DFT results

compound, system, functional, remark, result
AlEt3 adsorbed on bare amorphous InGaZnO4, "coverage 0.86 per nm², intact", RPBE-D3//r2SCAN+rVV10, "not checked against measurements; one small patch, and a learned potential made the glass; counts from the monomer, though the vapour can be largely dimers; at best metastable, as a reacted form is lower in r2SCAN+rVV10", "adsorption energy, defined as E(adsorbate/surface) − E(surface) − E(free adsorbate) -2.25 eV"
amorphous SiO2 with 4.1 OH per nm², "dichlorobis(cyclopentadienyl)hafnium adsorbed on a full inhibitor layer of bis(dimethylamino)dimethylsilane (bound by SiMe2(NMe2)2 + H* → SiC4H12N* + C2H7N; 2.1 per nm²), less one molecule per cell,, 1.45 nm² cell", transition-state theory on ωB97M-V//r2SCAN+rVV10, not checked against measurements; one patch of a glass that a learned potential made; the reference layer relaxed to a lower form; the slab has a lower form; with estimated vibrations, activation energy of non-dissociative desorption at 250 °C (Arrhenius) 0.87 eV; log10 of the molecular desorption rate constant in s⁻¹ at 150 °C 7.3; log10 of the molecular desorption rate constant in s⁻¹ at 250 °C 9.3; log10 of the molecular desorption rate constant in s⁻¹ at 350 °C 10.6